Calculated properties

compound & symmetry & system & theory & remark & result & observed \\
\hline
Sn₂Ag₂Ba & I4/mmm, tetragonal & - & HSE06 & - & electronic density of states near the Fermi level (within about 0.2 eV) 0.317 states/eV per atom & - \\
ZnAuRh₂Ba₄ & P6̄m2, hexagonal & - & PBEsol & - & electronic density of states near the Fermi level (within about 0.2 eV) 0.818 states/eV per atom & - \\
Mo₄W₃Ta₂(112̄0) surface & P3̄m1, trigonal & 6.7 Å thick & r²SCAN+SOC & doubtful: it includes the strain energy of another functional's geometry & surface energy 3.3 J m-2 & - \\
SrTe₂(100) surface & I4/mcm, tetragonal & 13.8 Å thick & N12-SX & - & calculated Eg^dir 1.836 eV & - \\
Sn3GeS3Se5 & P3m1 & Cr substituting for Sn (site 2 of 3), 1 in 12 & PBEsol+DMFT & - & maximum long-time d-shell magnetic moment in the paramagnetic phase 3.166 Bohr magnetons; maximum equal-time d-shell moment 3.397 Bohr magnetons & - \\
chalcopyrite AgAlS2 & I-42d & Ir substituting for Al, 1 in 8 & PBEsol & - & substitution energy 4.5 eV & - \\
BaNiO₃ (barium nickelate) & P6₃mc, hexagonal & molybdenum at the nickel position, substituted fraction x = 1/6 & r2SCAN & doubtful & substitution energy -4.1 eV & - \\
ilmenite nickel(II) titanate & R3̄, rhombohedral & - & BEEF-vdW & not the ground state & largest atomic spin magnetic moment 1.545 Bohr magnetons & ordered moment = 2.2 μB (trigonal, for Ni, 4.2 K) \\
IrNiSi & F-43m & - & r2SCAN & - & electronic density of states near the Fermi level (within about 0.4 eV) 0.388 states/eV per atom & - \\
GaAuSc & Pnma, orthorhombic & - & PBEsol & - & calculated bandgap energy 0.0 eV & - \\
Pb₂AgClBr₄ & C2/m, monoclinic & bismuth at the lead position, substituted fraction x = 1/6 & r2SCAN & - & substitution energy 1.9 eV & - \\
SnGe₁₁ & R3, rhombohedral & nitrogen at the germanium position (site 2 of 7), substituted fraction x = 1/44 & MACE-MPA-0 (machine-learned potential) & - & substitution energy 2.0 eV & - \\
Pd2Te3 & P-3m1 & (10-10) surface, 14.2 Å film & r2SCAN & - & electronic density of states near the Fermi level (within about 0.2 eV) 0.322 states/eV per atom & - \\
HfAg₂Cl₆ & - & 2D sheet & BEEF-vdW & - & E_vac − E_CBM 4.5 eV & - \\
A15 Cr₃Ge & - & cobalt at the germanium position, substituted fraction x = 1/8 & PBEsol & - & substitution energy 0.9 eV & - \\
HfPd14Ag & P4/mmm & neutral Pd vacancy (site 3 of 5), 32-atom cell & mBEEF & - & electronic density of states near the Fermi level (within about 0.4 eV) 1.077 states/eV per atom & - \\